According to r2SCAN, tetragonal Be1 Ge1 Ru1 [I4mm] has a bulk elastic modulus of 205 GPa.

At the r2SCAN level, Tb4CuAl12 [Im-3m] shows a bulk elastic modulus of 84 GPa.

At the r²SCAN+rVV10 level, SbAsTe3 [Pnma] shows a bulk elastic modulus of 25 GPa.

According to r²SCAN+rVV10, cubic CsK2Sb has a bulk elastic modulus of 16 GPa.

According to r2SCAN, BaIr4B4 [P42/n] has a bulk elastic modulus of 219 GPa.

At the r²SCAN+rVV10 level, tetragonal Bi3 Te1 Th1 Y1 [P4/nmm] (non-spin-polarized) shows a bulk elastic modulus of 68 GPa.

According to r2SCAN, rhombohedral Al6 Ca3 Li1 O12 [R3m] has a bulk elastic modulus of 47 GPa.

At the r2SCAN level, monoclinic C1 S2 Sc3 [C2/m] shows a bulk elastic modulus of 120 GPa.

According to r²SCAN+U, Pt2TiO4 [I41/amd] has a bulk elastic modulus of 112 GPa.

At the r²SCAN+rVV10 level, triclinic ordered TcSe1.5S0.5 [P-1] shows a bulk elastic modulus of 51 GPa.

At the r2SCAN level, monoclinic C3 Sc2 Tc2 [C2/m] shows a bulk elastic modulus of 182 GPa.

According to r²SCAN+rVV10, rhombohedral Cu3 S1 Ta1 Te3 [R3m] has a bulk elastic modulus of 41 GPa.

According to PBEsol, Sc6Zr2C6NH [Fm-3m] has a bulk elastic modulus of 178 GPa.

According to r2SCAN, tetragonal Ni2 P2 Rb1 [I4/mmm] has a bulk elastic modulus of 47 GPa.

At the r²SCAN+rVV10 level, zinc-blende ZnSe [F-43m] shows a bulk elastic modulus of 68 GPa. Experiment gives ZnSe (F-43m) a bulk modulus of 62 GPa (zincblende, ultrasonic).

At the r2SCAN level, triclinic Ag2 Ga1 In1 Se1 Te3 [P1] shows a bulk elastic modulus of 46 GPa.

According to r²SCAN+U, orthorhombic Fe1 K2 O3 [Pbcn] has a bulk elastic modulus of 59 GPa.

At the r2SCAN level, trigonal As1 Cs1 Mo1 O8 Ti1 [P3] shows a bulk elastic modulus of 18 GPa.

At the r2SCAN level, SbAs [Pnma] shows a bulk elastic modulus of 23 GPa.

According to r2SCAN, Ta6Si5 [Ibam] has a bulk elastic modulus of 217 GPa.

According to r2SCAN, tetragonal Ga1 La1 Pr4 [P4/mmm] has a bulk elastic modulus of 35 GPa.

According to r²SCAN+rVV10, monoclinic Dy1 S2 [P21/c] has a bulk elastic modulus of 92 GPa.

According to r2SCAN, monoclinic Cd1 Ir2 Se4 [C2/m] has a bulk elastic modulus of 67 GPa.

At the r²SCAN+rVV10 level, PbReO3F3 [R3] shows a bulk elastic modulus of 51 GPa.